DFT results

orthorhombic MoO9W2 (space group Cmmm), +1.6% (001) biaxial strain by HSE06@PBE => calculated band gap E_g 1.84 eV
BiCoSbTe4, free-standing 2D crystal by GGA-PBEsol => electronic density of states near the Fermi level (within about 0.2 eV) 0.446 states/eV per atom, near-E_F spin polarization 62.73 %, maximum atom-resolved spin moment 0.792 Bohr magnetons